compound; case; method; remark; largest atomic spin magnetic moment [Bohr magnetons]
cubic perovskite BZO; nitrogen substituting for oxygen (NO), 16.7% N; PBEsol; doubtful; 0.518